Calculated properties

At the r²SCAN ΔSCF on r²SCAN+rVV10 geometries level, a surface Zn atom (bonded to F, and to C of the adsorbate; 0.4 Å above the adsorbate-free surface's top heavy atom) beside reacted GaMe3 (split into C2H6Ga (on F and O) and CH3 (on Zn)) on ZnO(10-10) (wurtzite), fluorinated, 11.9 F per square nanometre (surface coverage 0.75 nm⁻²) (remark: its lab check passed, but had no case like this; the surface is metastable, as it has a lower form; other products may be lower) shows a ΔEB(Zn 2p3/2) relative to the substrate line of 1.36 eV, a Zn 2p3/2 initial-state shift vs. the substrate line of 0.80 eV and a relaxation contribution to the Zn 2p3/2 chemical shift with respect to the substrate peak of 0.56 eV.